First-principles data

RPBE ΔSCF on r2SCAN+rVV10 geometries predicts that a Mo atom (bonded to 5 Cl, and to O of the surface) of intact adsorbed MoCl5 on Ir(111)-(2×2) with 0.25 ML of O in fcc sites (coverage 0.98 per nm²) (remark: its lab check passed, but had no case like this; may be in another magnetic state; its calibration, in a metal, may not carry over; at best metastable, as a reacted form is lower; a bond of the surface opens; less sure for a transition metal in a compound) has a Mo 3d5/2 core-level binding energy relative to EF (calibrated against one experimental peak) of 229.41 eV.

PBEsol ΔSCF on r2SCAN+rVV10 geometries gives a Mo atom (bonded to 6 F, and to 2 O of the surface) of intact adsorbed MoF6 on HfO₂(1̄11) (monoclinic, hydroxylated, 2.3 terminal OH + 2.3 bridging OH + 2.3 H₂O per nm²) (coverage 0.76 per nm²) (remark: its lab check passed, but had no case like this; its calibration, in a metal, may not carry over; a bond of the surface opens; less sure, as electrons probably drifted into a level that the hole pulls down; functionals disagree widely; less sure for a transition metal in a compound) a Mo 3d5/2 binding energy (referenced to the vacuum level of the adsorbate-free surface, calibrated to one measured line) of 238.75 eV.

PBEsol ΔSCF on r2SCAN+rVV10 geometries predicts that a Mo atom (in F5Mo; bonded to 5 F, and to Cu of the surface) of the adsorbed product of the step MoF6 → MoF5* + F* on bare (111)-oriented copper surface (coverage 1.14 per nm²) (remark: its lab check passed, but had no case like this; may be in another magnetic state; its calibration, in a metal, may not carry over; the product may have lower forms; less sure for a transition metal in a compound) has a Mo 3d5/2 core-level binding energy relative to EF (calibrated against one experimental peak) of 229.28 eV.

r2SCAN ΔSCF predicts that a Mo atom (bonded to 1 Si at 2.50 Å and 12 Mo at 2.68 to 3.14 Å; bonded to the added Si; 2.3 Å into the electrode from the electrode's outer plane) at Si on Mo's site (0.3 Å into the electrode from the electrode's outer plane) in a stack of Mo(110)/amorphous Al₂O₃/Mo(110) with an excess of 6.2 O atoms nm⁻² (remark: atoms' shifts narrowly missed their lab check; one small model of the interface; the stack has a lower, rebuilt form) has a Fermi-level-referenced Mo 3d5/2 binding energy (calibrated with one measured line) of 227.93 eV and a shift in the molybdenum 3d binding energy from its average in the interior of the electrode in the structure without the defect of -0.14 eV.

PBEsol ΔSCF on r2SCAN+rVV10 geometries predicts that a surface Mo atom (bonded to 10 Mo, and to N of the adsorbate; 0.1 Å above the adsorbate-free surface's top heavy atom; one of 5 alike) beside reacted W(NtBu)2(NMe2)2 (split into C10H24N3W (on Mo) and C2H6N (on Mo)) on bare (110)-oriented molybdenum surface (coverage 0.65 per nm²) (remark: its lab check passed, but had no case like this; other products may be lower) has a Mo 3d5/2 core-level binding energy relative to EF (calibrated against one experimental peak) of 227.84 eV and a binding energy offset of the molybdenum 3d5/2 photoemission peak from the substrate's own peak of -0.06 eV.

PBEsol ΔSCF on r2SCAN+rVV10 geometries gives a Mo atom (bonded to 2 O and 2 Cl, and to 2 N of the surface) of intact adsorbed MoO2Cl2 on AlN(101̄0) with one NH₂ on each surface Al atom and one H on each surface N atom (coverage 1.08 per nm²) (remark: its lab check passed, but had no case like this; its calibration, in a metal, may not carry over; less sure, as electrons probably drifted into a level that the hole pulls down; functionals disagree widely; less sure for a transition metal in a compound) a Mo 3d5/2 binding energy (referenced to the vacuum level of the adsorbate-free surface, calibrated to one measured line) of 235.59 eV.

r2SCAN ΔSCF on r2SCAN+rVV10 geometries gives a Mo atom (bonded to 2 O and 2 Cl, and to O of the surface) of intact adsorbed MoO2Cl2 on clean bixbyite In₂O₃(111) surface (coverage 0.56 per nm²) (remark: its lab check passed, but had no case like this; its calibration, in a metal, may not carry over; at best metastable, as a reacted form is lower; less sure, as electrons probably drifted into a level that the hole pulls down; functionals disagree widely; less sure for a transition metal in a compound) a Mo 3d5/2 binding energy (referenced to the vacuum level of the adsorbate-free surface, calibrated to one measured line) of 237.61 eV.

PBEsol ΔSCF on r2SCAN+rVV10 geometries gives a Mo atom (in Cl2MoO2; bonded to 2 O and 2 Cl, and to 2 F of the surface) of reacted MoO2Cl2 (turned into Cl2FMoO2 (with F from the slab, on F and Ga)) on GaN(10-10), with one F on each top Ga and one H on each top N (coverage 1.01 per nm²) (remark: its lab check passed, but had no case like this; its calibration, in a metal, may not carry over; other products may be lower; less sure, as electrons probably drifted into a level that the hole pulls down; functionals disagree widely; less sure for a transition metal in a compound) a Mo 3d5/2 binding energy (referenced to the vacuum level of the adsorbate-free surface, calibrated to one measured line) of 238.42 eV.